Computed values

Compound, Space group, System, Functional, Remark, Result
product complex of the gas-phase abstraction Cu(hfac)(cod) + OH → Cu(cyclo[CH2CH2CHCHCH2CHCHCH])(hfac) + H2O, -, "doublet; cod: 1,5-cyclooctadiene, hfac: hexafluoroacetylacetonate", ωB97M-V//ωB97X-D3(BJ), not checked against measurements, enthalpy relative to the separated reactants at 298 K -157.7 kJ mol⁻¹
amorphous indium gallium zinc oxide with an atomic ratio of In:Ga:Zn = 2:1:2, -, "O atom (of a hydroxyl; neighbours Zn at 1.98 Å (which has 4 O), In at 2.31 Å (5 O), In at 2.49 Å (5 O); H at 0.978 Å; 0.98 Å from the defect) at interstitial H (charge -1; as a hydroxyl; nearest metals Zn at 2.4 Å, In at 2.5 Å, Zn at 2.7 Å, In at 2.9 Å and In at 3.0 Å)", LAK ΔSCF on r2SCAN geometries, "a learned potential made the glass; it may ionize in a larger cell; metals trap two of the electrons, and in HSE06 such forms are almost never as stable as charge +1; without the cell's charged background, about 0.2 eV higher per unit of positive charge", oxygen 1s core-level binding energy minus its mean value in the film without defects 1.05 eV
gaseous Se(SiMe3)F, -, name: fluoro(trimethylsilyl)selenium, G0W0@ωB97X-D3(BJ)//ωB97X-D3(BJ), -, "electron binding energy of occupied level 1, numbered downward from the highest with degenerate levels taken together 8.9 eV; electron binding energy of occupied level 2, numbered downward from the highest with degenerate levels taken together 10.4 eV; electron binding energy of occupied level 3, numbered downward from the highest with degenerate levels taken together 11.6 eV; electron binding energy of occupied level 4, numbered downward from the highest with degenerate levels taken together 13.9 eV; electron binding energy of occupied level 5, numbered downward from the highest with degenerate levels taken together 14.2 eV; electron binding energy of occupied level 6, numbered downward from the highest with degenerate levels taken together 14.3 eV"
a regular Hf-O bond near the interface of orthorhombic HfO2(100) on amorphous SiO2, -, "0.6 Å into the orthorhombic HfO2 from interface 1, total charge 0, reaction: Hf-O + HF → Hf-F + H-O", r2SCAN, one path at one site in one model; not checked against measurements, "energy change from the isolated neutral site and gaseous HF to the initial state -0.51 eV; apparent reaction barrier measured from the isolated neutral site and gaseous HF -0.11 eV; E_FS − E(site⁰) − E(HF, gas) -0.60 eV"
trisilylamine adsorbed on bare Ti(0001), -, "coverage 0.84 per nm², reacted: split into Si3NH3 (on Ti) and 6 × H (on Ti), 6 Si-H bonds opened", vdW-DF2, -, d_min(Si_ads-Ti_surf) 2.52 Å
a-GaZnO (Ga:Zn = 1:2), -, "O atom (bonded to 1 Ga and 3 Zn; 2.89 Å from the defect) at interstitial H (charge +1; as a hydroxyl; nearest metals Zn at 2.3 Å, Zn at 2.4 Å, Ga at 2.5 Å, Zn at 2.5 Å and Zn at 2.5 Å)", LAK on r2SCAN geometries, such values missed their lab check; a learned potential made the glass, C_Q(¹⁷O) -2.19 MHz
cubic scandium oxide, Ia3̄, "Cd-for-Sc substitution, at the 8a Wyckoff position, CN = 6 (O), d_avg = 2.12 Å, Δμ_i = 0 for all exchanged species, referenced to the pure elements", HSE06, a lower state may be missing; a hybrid suits this metal reservoir poorly; not checked against measurements, "formation energy ΔE_f with the Fermi level at the center of the bandgap 7.04 eV; defect charge state q (E_F at midgap) -1 e; defect formation energy ΔH_D,q (q = -1, E_F = E_V) 9.89 eV"
wurtzite zinc oxide, P6₃mc, "N-for-O substitution next to a Cu-for-Zn substitution, q = 0, point group Cs", RPBE at r2SCAN's lattice, -, length of the defect's N-Cu bond 1.842 Å
monoclinic hafnium oxide, -, "O interstitial next to a Ti-for-Hf substitution, charge +1, spin 1/2, about C1 symmetry, nucleus: O with 1 O at 1.36 Å and 3 Hf at 2.17 to 2.75 Å, part of the defect and with the most spin", PBEsol on HSE06 geometries, -, "isotropic ¹⁷O HFCC -21.4 MHz; axial component of the ¹⁷O hyperfine tensor, (A∥ − A_iso)/2 -82.2 MHz; atomic spin population (Voronoi partitioning) 0.450 electrons"
wurtzite aluminum nitride, -, "Co interstitial, q = -1", HSE06, "from a small supercell, whose images affect the defect strongly", on-site spring constant k_min of cobalt in the most compliant direction 16.4 eV/Å²; on-site force constant of Co along the intermediate principal axis 18.3 eV/Å²; Co self-force constant along the stiffest principal axis 18.3 eV/Å²
HfF₄(1̄11) facet, -, "reaction Hf(Me2amd)2* + F* + H(Me2amd)(g) → Hf(Me2amd)3* + HF(g) (Me2amd = N,N'-dimethylacetamidinate) at a top Hf atom (originally bonded to 6 F), simulation cell with a 1.78 nm² cross-section parallel to the surface", ωB97M-V//r2SCAN+rVV10, not checked against measurements; a state may be metastable, ΔE of ligand uptake 1.23 eV
hafnium nitride (HfN), Fm3̄m, "Cd impurity, element-rich limits at μ_i = μ_i(pure element) or where a vacancy formation energy reaches zero, other compounds neglected", RPBE on r2SCAN geometries, not checked against measurements, "equilibrium activation energy for diffusion by the interstitial mechanism, relative to its most stable site (Hf-rich limit) 10.55 eV; equilibrium activation energy for diffusion by the interstitial mechanism, relative to its most stable site (N-rich limit) 11.32 eV"